Simulation summary

According to rev-vdW-DF2, an ordered monolayer of the amine C8H19N (R-NH2 → RNH2*, R = octyl) on adsorbate-free Rh(111) surface (5.36 × 10¹⁴ molecules/cm², 1 per cell) has a number of gauche dihedrals in the tail chains of 0 per cell, an average number of bonds between adsorbate and surface, Nb of 1 per molecule and a d(N_mol–Rh_surf) of 2.16 Å.
According to rev-vdW-DF2, an ordered monolayer of the alcohol C4H10O (R-OH → RO* + ½ H2, R = butyl) on adsorbate-free Al(111) surface (4.84 × 10¹⁴ molecules/cm², 1 per cell) has a number of gauche dihedrals in the tail chains of 0 per cell, an average number of bonds between adsorbate and surface, Nb of 2 per molecule and a mean bonding distance between oxygen in the molecule and aluminum in the surface of 1.95 Å.